DFT results

monoclinic Sr3Zn2Ga2 (C2/m)
functional: DFT-r2SCAN
interband contribution to ε2 at 0.5 eV: 49
interband contribution to ε2 at 0.75 eV: 28
interband contribution to ε2 at 1 eV: 20
interband contribution to ε2 at 1.25 eV: 20
interband contribution to ε2 at 1.5 eV: 19
interband contribution to ε2 at 2 eV: 13

orthorhombic LuO(NO3) (Aem2)
functional: DFT-HSE06
computed Eg: 4.48 eV